| Crystal | Symmetry | System | Method | Remark | Result |
|---|---|---|---|---|---|
| Zn₆SSeTe₄ | P3m1 | - | r2SCAN meta-GGA | - | CBM effective mass 0.16 m₀ |
| Al4PAs2Sb | I-42m | +3% uniaxial strain along [100], other dimensions held | r2SCAN meta-GGA | - | ΔE vs. the undeformed cell 7.399 meV atom⁻¹; σ (uniaxial, tension positive) 3.308 GPa |
| ZrCu₂Zn | Fm3̄m | - | vdW-DF-C09 | - | lowest ω_opt(Γ) (< 0 if imaginary) 152.8 cm⁻¹ |
| ZrTeHCl | R3m | - | BEEF-vdW | - | calculated Eg^dir 1.803 eV |
| stannite-type Cu₂MnSnS₄ | - | +1.5% biaxial (110) strain at constant perpendicular cell length | PET-OMat-S (machine-learned potential) | without LO-TO splitting | highest-frequency Γ mode without LO–TO splitting 303 cm⁻¹ |
| SiBr₄ | I4̄2m | - | PET-MAD-S 1.6+D3(BJ) (machine-learned potential) | - | lowest ω_opt(Γ) (< 0 if imaginary) 41.48 cm⁻¹ |
| AgCu | Pm-3m | - | HISS | - | cell volume per atom 15.0 Å³/atom |
| Cu2Al2SeS3 | C2 | - | MACE-MPA-0 (machine-learned potential) | - | enthalpy of formation -0.77 eV per atom |
| LaRuGe₂ | R3̄m | lattice fixed to that of LaNiGe₂ | r2SCAN meta-GGA | - | lowest ω_opt(Γ) (< 0 if imaginary) 101.8 cm⁻¹ |
| Hf₄AlPb | I422 | - | MS-B86bl | - | density of states within about 0.4 eV of the Fermi energy 0.677 states/eV per atom |
| SrRu2P2 | I4/mmm | - | r2SCAN meta-GGA | - | electron-phonon resistivity at 300 K 23.0 μΩ-cm |
| Be4ZrTi | Immm | +1% biaxial strain in the (001) plane, other dimensions held | SOGGA | - | density of states within about 0.2 eV of the Fermi energy 0.562 states/eV per atom; ΔE vs. the undeformed cell 2.275 meV atom⁻¹; mean in-plane stress (negative in compression) 2.997 GPa |
| Zr₅WC₃ | P3m1 | - | DFT-LDA | - | calculated bandgap 0.00 eV |
| Mg2CdZn3Te6 | P3m1 | +1.6% biaxial strain in the (0001) plane | HSE06 hybrid DFT | - | calculated bandgap 2.01 eV |
| MnCo4Ga3 | R-3m | -3.6% biaxial strain in the (0001) plane | HISS | doubtful | cell volume per atom 13.2 Å³/atom |
| CsYCdBr6 | P312 | - | r2SCAN meta-GGA | - | static dielectric constant 6.6 |